{"compound": "O interstitial near the amorphous HfO2/amorphous InGaZn4O7 interface", "system": "on the a-InGaZn4O7 side, 1.0 Å from interface 2, bonds: 2 O at charge +2, 2 Hf and 1 Zn at charge -2", "method": "TASK", "remark": "one site in one model; the glass itself may hold the carrier; the defect moves or rebonds away from this site; the same calculation in HSE06 missed its lab check", "Et − Ev (+2/0), a-InGaZn4O7 [eV]": 0.07}